First-principles data

Calculations on the transition state of the gas-phase protolysis Rh(CH2CHCH2)3 + CH3CH2OH → Rh(CH2CHCH2)2(CH3CH2O) + CH3CHCH2 (singlet path) with ωB97X-D3(BJ) yield an interatomic distance R(H-C) of the incipient bond of 1.34 angstrom and a Mayer bond order of the developing hydrogen–carbon bond of 0.58. With r2SCAN-D4/SMD//B3LYP-D4, we obtain for In-As bond breaking by acid hydrolysis (H3O⁺, aqueous) in the In(OH)2(H2O)-AsH2 cluster model of InAs (4 further explicit waters, etchant at 1 mol/L, hydrolysis) (remark: this method missed its lab check; includes the metal's uptake of water; the metal may hold too few waters) a Gibbs energy change ΔG for forming the prereaction complex from the separated reactants at 25 °C of -51.6 kJ/mol, a relative Gibbs energy of transition state 1 with respect to the separated reactants, 3 H transfers, at 25 °C of 31.2 kJ/mol, a Gibbs energy of the reaction intermediate referenced to the infinitely separated reactants (bond still intact, nothing newly coordinated to the metal except water, 25 °C) of -14.4 kJ/mol, a free energy of the second transition state (In–As bond breaking) relative to the isolated reactants at 25 °C of 12.3 kJ/mol and a Gibbs free energy change from the separated reactants to the product complex at 25 °C of -12.5 kJ/mol. With DD-PBE0 on HSE06 geometries, we obtain for F_O–Li_Ga in beta-Ga2O3 (charge +1, spin 1, on the Ga site with 4 O at a mean 1.84 Å and the O site with 3 Ga at a mean 1.91 Å, about Cs symmetry, nucleus: F with 1 Li at 1.88 Å and 2 Ga at 2.04 Å, part of the defect, 3.02 Å from the atom with the most spin) a ¹⁹F isotropic hfc constant of -0.71 MHz, an axial component b of the fluorine-19 hyperfine interaction (A∥ = a_iso + 2b) of 3.48 MHz and a ∫(ρ↑ − ρ↓) dV over the atom's Voronoi cell of 0.002 electrons. Calculations on the elementary step Ru(OH)* → RuO* + H* at the Al/Ru-terminated (110) surface of RuAl with rev-vdW-DF2 (remark: this method puts whole depositions too far uphill) yield a ΔE of reaction with adsorbates at infinite separation of -0.03 eV. Calculations on the reaction SiH2Cl2* → SiH2Cl* + Cl* on Si-terminated PtSi(011) (axes b < a < c) precovered with 6.3 Cl per nm² (1.58 nm² cell) with optB88-vdW//rev-vdW-DF2 (remark: the same calculation in rev-vdW-DF2 missed its lab check on clean surfaces' barriers; the barrier may be too high, as the path starts above the reactants' lowest state; the surface itself rearranges; the layer rearranges into a higher form than its reference, and a lower one may exist; it binds differently on the clean surface) yield a change in transition-state energy from the clean surface, with both energies relative to the gas of 1.86 eV. Calculations on an O atom (bonded to 2 In and 2 Zn; 3.12 Å from the defect) at an O vacancy with one H 2.0 Å away (charge -1; as H on metal; the missing O was bonded to 1 In, 1 Ga and 1 Zn; the metals nearest to the vacant site are Zn at 1.6 Å, Ga at 1.7 Å, In at 2.3 Å, Zn at 3.4 Å and In at 3.4 Å) in amorphous In-Ga-Zn oxide (In:Ga:Zn = 5:1:6) with LAK on r2SCAN geometries (remark: such values missed their lab check; a learned potential made the glass; it may ionize in a larger cell; metals trap two of the electrons, and in HSE06 such forms are almost never as stable as charge +1) yield a ¹⁷O C_Q of 2.95 MHz. Calculations on regular Si–O bond, near-interface, SiO2 on Si0.75Ge0.25(001), strained to Si (0.8 Å into the amorphous SiO2 from interface 1, total charge 0, reaction: Si-O + HF → Si-F + H-O) with r2SCAN + harmonic transition-state theory (remark: one path at one site in one model; only H's modes are counted, with one too many at the saddle; no tunnelling; not checked against measurements) yield a forward kinetic isotope effect, k_H/k_D, at 125 °C of 1.8, a forward kinetic isotope effect, k_H/k_D, at 400 °C of 1.4, a reverse H/D kinetic isotope effect at 125 °C of 2.1 and a reverse H/D kinetic isotope effect at 400 °C of 1.5. Calculations on an In atom (neighbours O at 2.12, 2.13, 2.15, 2.16 and 2.19 Å; H at 1.94 Å; nearest metal In at 2.98 Å; 1.94 Å from the defect) at an O vacancy holding one H (charge +1; as H on metal; the missing O was bonded to 4 In; nearest metals In at 2.1 Å, In at 2.3 Å, In at 2.5 Å, In at 2.6 Å and Ga at 3.3 Å) in amorphous In-Ga-Zn-O (In:Ga:Zn = 4:1:1) with r2SCAN (remark: not checked against measurements; a learned potential made the glass; without the cell's charged background, about 0.2 eV higher per unit of positive charge; with the core hole its sign may differ) yield an initial-state chemical shift of the In 1s binding energy from its mean in the defect-free film of 0.24 eV and an initial-state In 1s core-level binding energy shift relative to the same atom in the defect-free structure of 0.38 eV.